{"compound": "CrTaTe4", "system": "atomically thin sheet", "method": "DFT (PBEsol)", "unit cell dimension a [Å]": 3.641, "cell parameter along the b axis [Å]": 6.284, "mean NN distance [Å]": 2.686, "distance between the outermost atomic planes [Å]": 3.658}
{"compound": "InGa2AlO6", "space_group": "R3, no. 146", "system": "(0001)-plane biaxial strain: -2.4%", "method": "DFT (PBE)", "effective mass of electrons [m_e]": 0.26}
{"compound": "PtNiAl3", "space_group": "P3m1", "system": "+3% biaxial strain in the (0001) plane", "method": "DFT (PBE)", "DOS near EF (about ±0.2 eV) [states/eV per atom]": 0.230, "E_strained − E_unstrained [meV per atom]": 23.02, "avg. in-plane stress (+ = tension) [GPa]": 7.790}
{"compound": "Co7FeNi8", "space_group": "Fmmm", "method": "MEAM (force field)", "volume per atom [Å³ per atom]": 11}
{"compound": "CoIrNiAl", "space_group": "Pmmm, no. 47", "method": "DFT (PBE)", "theoretical bandgap [eV]": 0.0}
{"compound": "Au2Cl3", "space_group": "R-3c", "method": "revPBE", "remark": "doubtful: it includes the strain energy of another functional's geometry", "ΔHf [eV atom⁻¹]": 0.1}
{"compound": "Au3PdCu4Sn4", "space_group": "Amm2, no. 38", "system": "uniaxial ε_[100] = -2.25%, ε⊥ = 0", "method": "DFT (PBE)", "DOS near EF (about ±0.4 eV) [states/eV per atom]": 0.312, "uniaxial stress (+ tensile, − compressive) [GPa]": -3.977}
{"compound": "FeRu", "space_group": "Pm-3m, no. 221", "system": "ε_biax = +2% in the (001) plane, all other strains zero", "method": "DFT (PBE)", "total magnetic moment per atom [μ_B/atom]": 0.0}